Computed values

- Sr2OsO6 (P-3), neutral vacancy on the oxygen sublattice, 27-atom cell, from the pure elements: TM (remark: doubtful: it includes the strain energy of another functional's geometry) formation energy 1.5 eV
- Pb6Se5Te (C2/m), neutral vacancy on the selenium sublattice (site 1 of 3), 36-atom cell, from the pure elements: DFT-PBEsol formation energy 2.2 eV
- Ge5S2SeTe2 (P1), neutral germanium-on-selenium antisite defect, 50-atom cell, from the pure elements: hybrid DFT (HSE06) (remark: doubtful: it includes the strain energy of another functional's geometry) formation energy 1.7 eV
- GaAlBN3 (Cmc21), neutral boron interstitial, 24-atom cell, from the pure elements: DFT-PBEsol formation energy 4.6 eV
- InAlPAs (P-4m2), neutral arsenic-on-phosphorus antisite defect, 32-atom cell, from the pure elements: DFT-PBEsol formation energy 0.2 eV
- SnGePbSi5 (Cm), neutral tin-on-silicon antisite defect (site 3 of 3), 32-atom cell, from the pure elements: PET-MAD-S 1.6 (machine-learned potential) formation energy 0.1 eV
- Ti2RhSi2 (P4/mbm), neutral vacancy on the rhodium sublattice, 30-atom cell, from the pure elements: hybrid DFT (HSE06) (remark: doubtful: it includes the strain energy of another functional's geometry) formation energy 4.5 eV
- La8SiGe5 (I-4), neutral La interstitial, 28-atom cell, from the pure elements: hybrid DFT (HSE06) (remark: doubtful: it includes the strain energy of another functional's geometry) formation energy 2.3 eV
- CsKAgSb (P21/m), neutral Sb interstitial, 32-atom cell, from the pure elements: DFT (LDA) (remark: doubtful: it includes the strain energy of another functional's geometry) formation energy 0.7 eV
- Ga6P4AsSb (Pm), neutral antimony-on-phosphorus antisite defect (site 1 of 4), 24-atom cell, from the pure elements: hybrid DFT (HSE06) (remark: doubtful: it includes the strain energy of another functional's geometry) formation energy 1.0 eV
- Zr6NiGa2 (P-62m), neutral vacancy on the zirconium sublattice (14-fold site), 27-atom cell, from the pure elements: optB88-vdW (remark: doubtful: it includes the strain energy of another functional's geometry) formation energy 2.6 eV
- Y3AuAl3Si2 (P31m), neutral Al vacancy, 54-atom cell, from the pure elements: DFT (r2SCAN) formation energy 0.7 eV
- LaY3Te4 (Cmmm), neutral vacancy on the yttrium sublattice (site 1 of 2), 48-atom cell, from the pure elements: PET-OMAD-S (machine-learned potential) formation energy 1.3 eV
- Ga4Al2N5P (Cm), neutral vacancy on the nitrogen sublattice (site 4 of 5), 36-atom cell, from the pure elements: DFT (r2SCAN) formation energy 4.3 eV
- Sr3Pt7Au2 (C2/m), neutral vacancy on the platinum sublattice (6-fold site), 36-atom cell, from the pure elements: PET-OMAD-S (machine-learned potential) formation energy 2.0 eV
- In3GaP4 (R3m), neutral vacancy on the phosphorus sublattice (site 3 of 8), 48-atom cell, from the pure elements: DFT-PBEsol (remark: doubtful) formation energy 2.4 eV
- NbWS3Se (P3m1), neutral vacancy on the selenium sublattice (site 1 of 2), 48-atom cell, from the pure elements: DFT (r2SCAN) (remark: doubtful: it includes the strain energy of another functional's geometry) formation energy 3.1 eV
- SrZn2F6 (P-31m), neutral vacancy on the zinc sublattice, 27-atom cell, from the pure elements: DFT (LDA) (remark: doubtful: it includes the strain energy of another functional's geometry) formation energy 8.4 eV
- Y3TaPd12 (P4/mmm), neutral vacancy on the palladium sublattice (site 1 of 5), 32-atom cell, from the pure elements: DFT-PBEsol formation energy 1.8 eV
- TaV2Ru (F-43m), neutral vacancy on the vanadium sublattice (next to 4 Ta and 4 V), 32-atom cell, from the pure elements: r2SCAN+SOC formation energy 1.9 eV
- CoPd8 (I4/mmm), neutral B interstitial, 27-atom cell, Pd-rich: r2SCAN+rVV10 (remark: doubtful: it includes the strain energy of another functional's geometry) formation energy -0.8 eV
- Y2Cu3Zn4Al (P-4m2), neutral aluminum-on-yttrium antisite defect, 40-atom cell, from the pure elements: DFT (r2SCAN) formation energy 2.5 eV
- Mo6PtAg (Pm-3), neutral Pt vacancy, 32-atom cell, from the pure elements: OFR2 (remark: doubtful: it includes the strain energy of another functional's geometry) formation energy 3.8 eV
- Y4C2Te (P21/m), neutral vacancy on the carbon sublattice, 28-atom cell, from the pure elements: DFT (LDA) (remark: doubtful: it includes the strain energy of another functional's geometry) formation energy 0.7 eV
- Fe3Pt4PdNi4 (Pm), neutral Ni vacancy (next to 4 Fe, 2 Ni, 2 Pd and 4 Pt), 24-atom cell, from the pure elements: DFT (r2SCAN) formation energy 1.4 eV
- PtNi5Al6 (Cmmm), neutral vacancy on the nickel sublattice (site 2 of 3), 36-atom cell, from the pure elements: DFT (r2SCAN) formation energy 1.1 eV
- Ta4Cu3 (P6/mmm), neutral vacancy on the copper sublattice, 28-atom cell, Cu-rich: DFT (r2SCAN) formation energy 2.3 eV
- YbRh2Si2 (I4/mmm), neutral silicon-on-rhodium antisite defect, 25-atom cell, from the pure elements: MACE-MPA-0 (machine-learned potential) formation energy 2.4 eV
- InGaPSb (I212121), neutral gallium-on-indium antisite defect, 32-atom cell, from the pure elements: PET-MAD-S 1.6+D3(BJ) (machine-learned potential) formation energy -0.1 eV
- Cd5ZnS3Se3 (R3), neutral vacancy on the selenium sublattice (site 1 of 3), 24-atom cell, from the pure elements: MS1 (remark: doubtful: it includes the strain energy of another functional's geometry) formation energy 2.5 eV
- Pb7SeTe6 (I4/mmm), neutral lead-on-tellurium antisite defect (site 2 of 3), 28-atom cell, from the pure elements: DFT-PBEsol (remark: doubtful) formation energy 1.6 eV
- Rh5Sn (Cmmm), neutral Sn vacancy, 36-atom cell, Rh-rich: MACE-MPA-0 (machine-learned potential) formation energy 2.1 eV